| Compound | Space group | System | Functional | Remark | Result |
|---|---|---|---|---|---|
| ErPtZn | Pnma | (001) surface, ending in Er over Pt | r2SCAN | - | shift of the outer Er atoms toward the vacuum, relative to the slab midplane -0.14 Å |
| CoTaGe | Pnma | (100)-oriented surface, outermost layer Ta, subsurface Co | r2SCAN | - | shift of the outer Ta atoms toward the vacuum, relative to the slab midplane -0.49 Å |
| Nb3Te | Pm-3n | (111) surface, ending in half a plane of Te over 3 Nb | r2SCAN | - | shift of the outer Te atoms toward the vacuum, relative to the slab midplane -0.01 Å |
| Ca3Sr6Ba2 | R-3m | (10-11)-oriented surface, outermost layer Sr, subsurface Ca, Ba, Sr, Sr, Sr, Ca and Sr | r2SCAN | - | shift of the outer Sr atoms toward the vacuum, relative to the slab midplane -0.14 Å |
| CuCoP2O8 | P2_1/m | (001)-oriented surface, outermost layer O, subsurface P | r2SCAN | The electron affinity lies outside the usual range, so it may be wrong | shift of the outer O atoms toward the vacuum, relative to the slab midplane 0.08 Å |
| Ti5Si3 | P6_3/mcm | (10-10)-oriented surface, outermost layer Si, subsurface Ti | r2SCAN | - | shift of the outer Si atoms toward the vacuum, relative to the slab midplane -0.01 Å |
| Cs4Zn3F10 | Cmce | (001) surface, ending in half a plane of F over Zn | r2SCAN | - | shift of the outer F atoms toward the vacuum, relative to the slab midplane -0.28 Å |
| GaY3O | Cmcm | (001)-oriented surface, outermost layer half a plane of O, subsurface Y | r2SCAN | - | shift of the outer O atoms toward the vacuum, relative to the slab midplane -0.28 Å |
| Nb2NiO6 | Pbcn | (100)-oriented surface, outermost layer O, subsurface Nb | r2SCAN+U | - | shift of the outer O atoms toward the vacuum, relative to the slab midplane 0.03 Å |
| PbAgLi2 | F-43m | (110)-oriented surface, outermost layer PbAgLi2, subsurface PbAgLi2 | r2SCAN | - | shift of the outer Li atoms toward the vacuum, relative to the slab midplane -0.10 Å; shift of the outer Ag atoms toward the vacuum, relative to the slab midplane -0.33 Å; shift of the outer Pb atoms toward the vacuum, relative to the slab midplane 0.29 Å |
| SnMg2O4 | P4_122 | (110)-oriented surface, outermost layer half a plane of Mg, subsurface MgO2 | r2SCAN | - | shift of the outer Mg atoms toward the vacuum, relative to the slab midplane -0.90 Å |
| TbKCs2Cl6 | Fm-3m | (110)-oriented surface, outermost layer 2 Cl, subsurface Cs2KTbCl2 | r2SCAN+rVV10 | - | shift of the outer Cl atoms toward the vacuum, relative to the slab midplane -0.31 Å |
| ZrSc4O | C2/c | (001)-oriented surface, outermost layer half a plane of O, subsurface Sc | r2SCAN | - | shift of the outer O atoms toward the vacuum, relative to the slab midplane -1.06 Å |
| AgSbSO2F6 | P2_1/c | (010)-oriented surface, outermost layer O (out of SO), subsurface F, F, O, S (out of SO) and 2 F | r2SCAN | - | shift of the outer O atoms toward the vacuum, relative to the slab midplane 0.32 Å |
| B-V2O5 | C2/c | (001)-oriented surface, outermost layer O, subsurface O | r2SCAN | - | shift of the outer O atoms toward the vacuum, relative to the slab midplane 0.13 Å |
| Mn3C2 | R-3c | (0001)-oriented surface, outermost layer C, subsurface 3 Mn | r2SCAN | - | shift of the outer C atoms toward the vacuum, relative to the slab midplane -0.11 Å |
| C24H28B2CaN16O2 | P-1 | (011)-oriented surface, outermost layer H (out of C2H2N), subsurface CHN (out of C3H3N), half a plane of C2N2, C2H2 (out of C3H3N), H, H, C2H2, C2HN (out of C2H2N) and N | r2SCAN+rVV10 | - | shift of the outer H atoms toward the vacuum, relative to the slab midplane 0.08 Å |
| Ga2Au2AgMgY3 | Amm2 | (010)-oriented surface, outermost layer half a plane of YMgAg, subsurface Ga | r2SCAN | - | shift of the outer Mg atoms toward the vacuum, relative to the slab midplane 0.03 Å; shift of the outer Ag atoms toward the vacuum, relative to the slab midplane -0.31 Å; shift of the outer Y atoms toward the vacuum, relative to the slab midplane -0.36 Å |
| Ruddlesden–Popper TiPrNaO4 | - | (001)-oriented surface, outermost layer Na, subsurface O | r2SCAN | - | shift of the outer Na atoms toward the vacuum, relative to the slab midplane -0.07 Å |
| C7H9Cl4Hg2NO | P-1 | (010) surface, ending in H (out of CNH2) over H, C (out of 3 C), half a plane of C, H, H, CH, half a plane of C, 2 C (out of 3 C), H, CNH (out of CNH2) and O | r2SCAN+rVV10 | - | shift of the outer H atoms toward the vacuum, relative to the slab midplane -0.19 Å |
| Ta2MgN4 | Cmcm | (100)-oriented surface, outermost layer 0.5 N (out of Ta2MgN4), subsurface MgTa2N3.5 (out of Ta2MgN4) and Ta2MgN4 | r2SCAN | - | shift of the outer N atoms toward the vacuum, relative to the slab midplane -0.18 Å |
| PtCrTi2 | P4/mmm | (100)-oriented surface, outermost layer half a plane of Ti, subsurface CrPt | r2SCAN | - | shift of the outer Ti atoms toward the vacuum, relative to the slab midplane -0.13 Å |
| In7Pt3 | Im-3m | (111)-oriented surface, outermost layer In, subsurface Pt3In3 | r2SCAN | - | shift of the outer In atoms toward the vacuum, relative to the slab midplane -0.35 Å |
| CrB-type NiZr | - | (010)-oriented surface, outermost layer Zr, subsurface Ni | r2SCAN | - | shift of the outer Zr atoms toward the vacuum, relative to the slab midplane -0.05 Å |
| beta-MoGe2 | - | (001)-oriented surface, outermost layer Ge, subsurface Mo | r2SCAN | - | shift of the outer Ge atoms toward the vacuum, relative to the slab midplane -0.02 Å |
| Cu2BaAs2 | I4/mmm | (101)-oriented surface, outermost layer As, subsurface Cu | r2SCAN | - | shift of the outer As atoms toward the vacuum, relative to the slab midplane -0.03 Å |
| Bi3Sn | R-3m | (11-20)-oriented surface, outermost layer half a plane of SnBi, subsurface 2 Bi | r2SCAN+rVV10 | - | shift of the outer Sn atoms toward the vacuum, relative to the slab midplane -0.87 Å; shift of the outer Bi atoms toward the vacuum, relative to the slab midplane -0.09 Å |
| GaZnCo2 | I4/mmm | (101)-oriented surface, outermost layer half a plane of Zn, subsurface Co | r2SCAN | - | shift of the outer Zn atoms toward the vacuum, relative to the slab midplane -0.02 Å |
| K2Co(HPO3)2·2H2O | C2/m | (20-1)-oriented surface, outermost layer K, subsurface O | r2SCAN+U | - | shift of the outer K atoms toward the vacuum, relative to the slab midplane -0.31 Å |
| TmVO4 | I41/amd | (110) surface, ending in 2 O over TmV | r2SCAN | - | shift of the outer O atoms toward the vacuum, relative to the slab midplane 0.04 Å |
| Sc3AuO6 | P-1 | (1-10)-oriented surface, outermost layer half a plane of O, subsurface O | r2SCAN | - | shift of the outer O atoms toward the vacuum, relative to the slab midplane -0.09 Å |
| monoclinic InPO4·2H2O | - | (11-1)-oriented surface, outermost layer half a plane of H, subsurface H (out of O2H), 2 O (out of O2H), half a plane of H and 3 O | r2SCAN | - | shift of the outer H atoms toward the vacuum, relative to the slab midplane -0.44 Å |